According to r²SCAN, AgZnRuF6 (P-31c) has a minimum Ru–F interatomic distance of 2.01 Å, a minimum Zn–F interatomic distance of 2.04 Å and a minimum Ag–F interatomic distance of 2.44 Å.